Computed values

VPt₂Al₄ (R3̄m), uniaxially strained by +2% along [11̄00] / r2SCAN meta-GGA (remark: not the ground state) / density of states within about 0.4 eV of the Fermi level 0.392 states/eV per atom / energy relative to the unstrained cell 4.445 meV/atom / uniaxial stress, positive in tension 4.568 GPa